Simulation summary

1. Li5Sc6Zn2Al5 (P4/mmm): DFT (PBEsol) ρ_calc 2.87 g cm⁻³, DOS(EF) 0.42 per eV per atom